Calculations on the reaction OH* + OctPO3H2 → C8H18O3P* + H2O (OctPO3H2 = octylphosphonic acid) on methylated a-SiO2 slab modeling SiOCH, bearing 2.8 Si-CH3 groups and 1.4 OH groups per nm² (2.90 nm² cell, gas at 10 Pa) with transition-state theory on HSE06-D3(BJ)//r²SCAN+rVV10 (remark: r2SCAN+rVV10 missed its lab check on sticking probabilities; one patch of a glass that a learned potential made; the slab may have a lower form) yield a log10 of the net rate per site in s⁻¹ at 150 °C, ignoring competing reactions of 1.2, a log10 of the net rate per site in s⁻¹ at 250 °C, ignoring competing reactions of 1.2, a log10 of the net rate per site in s⁻¹ at 350 °C, ignoring competing reactions of 0.2 and a log10 of the net rate per site in s⁻¹ at 450 °C, ignoring competing reactions of -0.5.